We ran SevenNet-l3i5 (machine-learned potential) on monoclinic AlGa2In2As2P3 [Cm] and found that its energy of formation is -0.36 eV/atom.